| crystal | space group | method | average net Bader charge per Cs atom [e] | average net Bader charge per K atom [e] | average net Bader charge per Zn atom [e] | average net Bader charge per F atom [e] |
|---|---|---|---|---|---|---|
| Cs4KZn3F12 | No. 229 | r²SCAN | 0.92 | 0.89 | 1.58 | -0.77 |